DFT results

formula & case & method & remark & E_a relative to separately adsorbed reactants [eV] \\
\hline
C2H2* + O* -> CHC* + OH* on Mo (111) & - & r²SCAN+rVV10//rev-vdW-DF2 & the same calculation in rev-vdW-DF2 missed its lab check & 1.26 \\
reaction PhEt* + O* → cyclo[C(CH2CH2)CHCHCHCHCH]* + OH* on Ru(10-15) & PhEt: ethylbenzene & rev-vdW-DF2 & this method missed its lab check & 1.52 \\
CH2CHCHCHO* + O* -> CH2CHCHCO* + OH* on Ir (211) & - & optB88-vdW//rev-vdW-DF2 & the same calculation in rev-vdW-DF2 missed its lab check; a much lower path may exist & 2.39 \\
Rh(CH2CHCH2)3* + O* -> Rh(CH2CHCH2)2* + CH2CHCH2O* on Rh (111) & - & optB88-vdW//rev-vdW-DF2 & the same calculation in rev-vdW-DF2 missed its lab check; a lower path, on which other bonds change too, may exist; only an estimate, as no saddle converged & 0.19 \\